Calculated properties

F diffusion along the Σ11 (113)[1-10] symmetric tilt grain boundary in bcc Mo by GGA-PBEsol (remark: the same calculation in r2SCAN missed its lab check) → segregation energy, E_seg, with respect to the most stable bulk site in Mo (negative for attraction) -2.60 eV